Calculated properties

NaCl-type GaN, biaxial ε∥ = -1.5%, (110) plane; N12; computed lowest direct band-gap energy E_dir 3.006 eV [measured: unstrained GaN (P63mc): band gap 3.39 eV (300 K)]